Crystal; Symmetry; Method; Result
Ba2PtZn2; C2/m; r2SCAN; density of states at the Fermi level with spin-orbit coupling 0.55 per eV per atom
Ti2AuAl; P4/mmm; r2SCAN; density of states at the Fermi level with spin-orbit coupling 0.56 per eV per atom
NbHf3B4; Amm2; r2SCAN; "density of states at the Fermi level with spin-orbit coupling 0.38 per eV per atom; atomization energy per atom with SOC 6.95 eV atom⁻¹"
HgPd5Se; P4/mmm; r2SCAN; density of states at the Fermi level with spin-orbit coupling 0.33 per eV per atom
IrLi; P-6m2; r2SCAN; "density of states at the Fermi level with spin-orbit coupling 0.61 per eV per atom; atomization energy per atom with SOC 4.25 eV atom⁻¹"
UPa2K2Se6; C2/m; r²SCAN+rVV10; density of states at the Fermi level with spin-orbit coupling 0.41 per eV per atom
Ni6HfSb; P4/mmm; r2SCAN; density of states at the Fermi level with spin-orbit coupling 0.41 per eV per atom
IrSc3Ge3; Cmcm; r2SCAN; density of states at the Fermi level with spin-orbit coupling 0.64 per eV per atom